Calculated properties

Within r²SCAN, the (010) surface of Sn5TeS4 (space group Cmc21) is found to have an E_vac − E_VBM of 4.67 eV.

Within r²SCAN+rVV10, AgTe4(20-1) (space group C2) is found to have an E_vac − E_VBM of 4.56 eV.

B2MoS4(0001) (space group R-3m) was studied in r²SCAN+rVV10, where its E_vac − E_VBM equals 5.51 eV.

The (131) surface of BaSr5O6 (space group C2/m) was studied in r²SCAN, where its E_vac − E_VBM equals 3.56 eV.

Within r²SCAN+U, Ni2O9Zn5(001) (space group I41/acd) (spin-paired calculation) is found to have an E_vac − E_VBM of 5.78 eV.

The (121) surface of LuAlO3 (space group Pnma) was studied in r²SCAN, where its E_vac − E_VBM equals 6.62 eV.

Within r²SCAN+rVV10, GeRuSe(110) (space group Pmn21) is found to have an E_vac − E_VBM of 5.03 eV.

CdHg5S6(010) (space group Cm) was studied in r²SCAN, where its E_vac − E_VBM equals 5.91 eV.

Within r²SCAN+rVV10, CuAu-ordered Ga0.5Al0.5As(112) is found to have an E_vac − E_VBM of 5.41 eV.

Within r²SCAN, AuSTl(001) (space group P42/nmc) is found to have an E_vac − E_VBM of 5.50 eV.

Within r²SCAN+rVV10, the (011) surface of potassium metaaluminate (KAlO2) (space group Pbca) is found to have an E_vac − E_VBM of 3.22 eV.

Within r²SCAN, CuGe2Na3Sn2(110) (space group Pmmn) is found to have an E_vac − E_VBM of 3.50 eV.

Within r²SCAN, As3Ba2Ca2F5Zn3(107) (space group P4/nmm) is found to have an E_vac − E_VBM of 3.35 eV.

The (0001) surface of PtS2 (space group R-3m) was studied in r²SCAN+rVV10, where its E_vac − E_VBM equals 6.23 eV.

orthorhombic perovskite samarium scandium oxide(121) was studied in r²SCAN (remark: 4f levels left out), where its E_vac − E_VBM equals 6.36 eV.

Within r²SCAN+rVV10, the (101) surface of Freon 31 (CH2ClF) (space group P21) is found to have an E_vac − E_VBM of 7.77 eV.

Within r²SCAN, the (011) surface of magnesium silicon arsenide (MgSiAs2) (space group C222) is found to have an E_vac − E_VBM of 5.34 eV.

Al2Ca3Sb4(10-1) (space group C2/c) was studied in r²SCAN, where its E_vac − E_VBM equals 4.21 eV.

Within r²SCAN+rVV10, AlLiMg2O4(021) (space group Cmmm) is found to have an E_vac − E_VBM of 5.79 eV.

As4NiSe8Tl2(011) (space group P-1) (spin-paired calculation) was studied in r²SCAN+rVV10, where its E_vac − E_VBM equals 5.20 eV.

The (001) surface of BaLa2S2F4 (space group I4/mmm) was studied in r²SCAN, where its E_vac − E_VBM equals 5.64 eV.

O5Sc2Zn2(11-20) (space group R3m) was studied in r²SCAN, where its E_vac − E_VBM equals 5.37 eV.

Within r²SCAN, MoSeTe(001) (space group Pbca) is found to have an E_vac − E_VBM of 5.18 eV.

InK5S4(111) (space group Pbca) was studied in r²SCAN+rVV10, where its E_vac − E_VBM equals 2.94 eV.

The (110) surface of Cs2ZrO3 (space group Cmcm) was studied in r²SCAN+rVV10, where its E_vac − E_VBM equals 3.35 eV.

Within r²SCAN, the (100) surface of rock-salt BaO (space group Fm-3m) is found to have an E_vac − E_VBM of 3.20 eV. In experiments on BaO (Fm-3m), the ionisation energy is 5 eV (photoemission threshold).

Bi2GeS4(0001) (space group R-3m) was studied in r²SCAN+D4, where its E_vac − E_VBM equals 6.29 eV.

ordered Hf0.5Ti0.5O2(11-1) (space group P21/c) was studied in r²SCAN, where its E_vac − E_VBM equals 7.47 eV.

Within r²SCAN+rVV10, AlFeH6Tl(110) (space group C2/m) (spin-paired calculation) is found to have an E_vac − E_VBM of 4.33 eV.

Within r²SCAN, Al3Te5(301) (space group Pnnm) is found to have an E_vac − E_VBM of 5.21 eV.

As2AuPSi2(100) (space group Cmc21) was studied in r²SCAN, where its E_vac − E_VBM equals 5.31 eV.

The (001) surface of indium thioiodide (InSI) (space group Pbca) was studied in r²SCAN, where its E_vac − E_VBM equals 6.66 eV.